crystal & system & functional & remark & energy of the heaped or upright form less the flat-lying form [eV] \\
\hline
6-atom Al nanocluster on Ru(0001) with O occupying 25% of the hcp hollows in a (2×2) superstructure & no reaction with the surface & r2SCAN+rVV10 & this method missed its lab check; a larger cell may hold a lower, longer shape; rests on an intact structure that is metastable against reacting with the surface; the slab's magnetism may be an artefact & 1.10 \\
a 5-atom Ni cluster on bare TiN(111), ending in Ti & unreacted with the surface & DFT-PBEsol & the same calculation in r2SCAN+rVV10 missed its lab check; includes a change of the slab's own moment; the slab's magnetism may be an artefact & 1.91 \\
Mn2 cluster adsorbed on monolayer MoS$_{2}$ & no reaction with the surface & rev-vdW-DF2 & the same calculation in r2SCAN+rVV10 missed its lab check; rests on an intact structure that is metastable against reacting with the surface & 0.40 \\
a 6-atom Ag cluster on θ-TaN(0001), with a full layer of NH in the places of the next N & unreacted with the surface & r2SCAN+rVV10 & this method missed its lab check; a larger cell may hold a lower, longer shape; the program warned about an electronic state; the slab's magnetism may be an artefact; an idealized termination & -0.05 \\
6-atom Sn nucleus on H-terminated Si(111) (1 H per top Si) & no reaction with the surface & rev-vdW-DF2 & the same calculation in r2SCAN+rVV10 missed its lab check; the flat form isn't level & -1.29 \\
3-atom titanium nucleus on α-cristobalite SiO$_{2}$(101) bearing 4.9 single (non-geminal) silanols per nm² & no reaction with the surface & r2SCAN+rVV10 & this method missed its lab check; may include a change of the surface itself; rests on an intact structure that is metastable against reacting with the surface; the flat form isn't level & 0.85 \\
Mg_4 cluster on the clean α-Al$_{2}$O$_{3}$(0001) surface & no reaction with the surface & DFT-PBEsol & the same calculation in r2SCAN+rVV10 missed its lab check; the flat form isn't level & 0.22 \\